{"compound": "Cu", "space_group": "Fm-3m", "system": "Ar_Cu at the 60° 1/2⟨110⟩ dislocation, slip vector 1/2⟨110⟩ on (111), line sense along ⟨110⟩, one defect per 7.6 Å of dislocation length", "method": "GGA-PBEsol", "distance from Ar to its nearest atom (at the core) [Å]": 2.57, "Löwdin charge of Ar (at the core) [e]": 0.18, "distance of its best site from the core's centre [Å]": 3.5, "excess Voronoi volume of its best site in the clean core [%]": 5.9}